Sn2Zn3O5 [R3m] by PBEsol → V/N 13.8 A^3/atom
Nb2AlC MAX phase [P63/mmc] by r2SCAN → mean density of states in a window of roughly ±0.2 eV centred on E_F 0.367 states/eV per atom
GaAl2Sb2As [P3m1] by PBE → lowest Γ-point phonon frequency excluding acoustic modes (imaginary reported as negative) 44.97 cm-1
CsF [F-43m] by LDA → shear modulus (VRH average) 1.50 GPa, modulus of elasticity (Hill average) 4.40 GPa, E − E_rocksalt 109.0 meV/atom, Poisson's ratio (Voigt–Reuss–Hill average) 0.466, aggregate compressional wave velocity V_P 2.459 km s⁻¹; vs measured: CsF (NaCl structure, Fm-3m): shear modulus 9.61 GPa (polycrystal, 298 K, Voigt-Reuss-Hill average of single-crystal constants, from single-crystal elastic constants), Young's modulus 25.41 GPa (polycrystal, 298 K, Voigt-Reuss-Hill average of single-crystal constants, from single-crystal elastic constants), Poisson's ratio 0.323 (polycrystal, 298 K, Voigt-Reuss-Hill average of single-crystal constants, from single-crystal elastic constants)
Ge2SbGaTe5 [P3m1] by PBE → mean density of states in a window of roughly ±0.2 eV centred on E_F 0.286 states/eV per atom
BaPbTiSnO6 [F-43m], +2.4% strain applied along the [001] axis by LDA → strain energy 5.235 meV/atom, axial stress under uniaxial loading (tensile positive) 5.560 GPa
PbSn4SeTe4 [I4mm] by PET-MAD-S 1.6 (machine-learned potential) → V/N 32.2 A^3/atom
SnSiGe2 [Pm], Pm chemical order, 44% hetero-pairs by GFN1-xTB (tight binding) → energy relative to the Pm ordering with 56% unlike pairs 18.20 meV/atom
Y2O3 (yttrium oxide) [P21/m] by PBE0@PBE → theoretical bandgap energy 5.34 eV; vs measured: Y2O3 (Ia-3): band gap 5.8 eV
VB2 (vanadium diboride) [P6/mmm], in the unit cell of TiB2 by PBE → basal-plane resistivity scaling figure of merit (ρ_0λ) 8.038 10⁻¹⁶ Ω m², ρλ product along [001] 6.142 10⁻¹⁶ Ω m²
Cs2TlBiBr6 [Fm-3m], +1.5% biaxial strain in the (001) plane, other dimensions held by PBE → mean nearest-neighbour distance 3.199 Å, minimum first-shell coordination distance d_min of Cs 4.309 Å, longest Cs–neighbour distance in the first coordination sphere 4.340 Å
WSe2, sheet, +3% uniaxial strain in its plane, at right angles to a shortest lattice vector by LDA → work function φ 5.07 eV